compound & space group & theory & result \\
\hline
cubic Ta$_{4}$Ru$_{2}$N & Fd-3m & r2SCAN & total DOS at the Fermi energy calculated with SOC 0.28 per eV per atom; cohesion energy calculated with SO coupling 7.38 eV/atom \\
monoclinic Sn$_{4}$AsTeSe$_{2}$ & P2/m & r2SCAN+rVV10 & total DOS at the Fermi energy calculated with SOC 0.33 per eV per atom \\
tetragonal Zr$_{5}$TiAu$_{2}$ & P-4m2 & r2SCAN & total DOS at the Fermi energy calculated with SOC 0.84 per eV per atom \\
monoclinic CrTa$_{2}$SeS$_{5}$ & Cm & r2SCAN+rVV10 & total DOS at the Fermi energy calculated with SOC 0.37 per eV per atom \\
monoclinic TaV$_{5}$C$_{3}$ & C2/m & r2SCAN & total DOS at the Fermi energy calculated with SOC 0.64 per eV per atom; cohesion energy calculated with SO coupling 6.43 eV/atom \\
monoclinic ScCr$_{2}$Te$_{4}$ & C2/m & r2SCAN+rVV10 & total DOS at the Fermi energy calculated with SOC 0.36 per eV per atom \\
orthorhombic Ca$_{2}$Au$_{3}$ & Immm & r2SCAN & total DOS at the Fermi energy calculated with SOC 0.38 per eV per atom \\
monoclinic CaYPt & C2/m & r2SCAN & total DOS at the Fermi energy calculated with SOC 0.84 per eV per atom; cohesion energy calculated with SO coupling 4.61 eV/atom \\
monoclinic TaMnP & P2$_{1}$/m & r2SCAN & total DOS at the Fermi energy calculated with SOC 0.41 per eV per atom; cohesion energy calculated with SO coupling 5.46 eV/atom \\
Rh3Ir2Pt3 & Immm & r2SCAN & total DOS at the Fermi energy calculated with SOC 1.21 per eV per atom; cohesion energy calculated with SO coupling 5.51 eV/atom \\
tetragonal Ag$_{4}$Au$_{5}$Ge & P4/mmm & r2SCAN & total DOS at the Fermi energy calculated with SOC 0.27 per eV per atom \\
monoclinic Pd$_{2}$PbBi & Cm & r2SCAN & total DOS at the Fermi energy calculated with SOC 0.38 per eV per atom \\
AgRhNpO6 & P-31c & r2SCAN & total DOS at the Fermi energy calculated with SOC 0.41 per eV per atom \\
Sr2Pd3GaSb4 & P-4m2 & r2SCAN & total DOS at the Fermi energy calculated with SOC 0.34 per eV per atom \\
hexagonal Sn$_4$Ga$_2$Mn$_6$Y & #191 & r2SCAN & total DOS at the Fermi energy calculated with SOC 0.44 per eV per atom \\
tetragonal Fe$_{2}$RhPt$_{4}$Cu & P4mm & r2SCAN & total DOS at the Fermi energy calculated with SOC 0.62 per eV per atom; cohesion energy calculated with SO coupling 5.09 eV/atom \\